With r2SCAN+D3(BJ), we obtain for MoWSSe2Te (P3m1) (-1% isotropic strain within the (0001) plane) a volume of 20.6 Å³/atom.